Calculated properties

Formula; Case; Method; Remark; Transition level above valence band of amorphous InGaZnO4 (-1/-2) [eV]
interstitial O near the interface of amorphous SiO2 on amorphous InGaZnO4; 1.7 Å into the amorphous InGaZnO4 from interface 2, bonded to 1 O at charge +2, bonded to 1 Ga + 1 In + 1 Zn at charge -2; HISS; "one site in one model; a metastable level in HSE06; not converged with the cell's size; the same calculation in HSE06 missed its lab check"; 1.93
missing gallium atom with added H near the interface of amorphous Al2O3 on amorphous InGaZnO4; 2.2 Å into the a-InGaZnO4 from interface 1; TASK; "one site in one model; a metastable level in HSE06; the glass itself may hold the carrier; the passivant doesn't stay bonded at the defect; includes a wider rearrangement of the stack; an unsure charge correction; its depth differs with its charge; the same calculation in HSE06 missed its lab check"; 0.43